formula, space group, functional, calculated band gap [eV]
K2GeOS2, C2/m, HSE, 4.13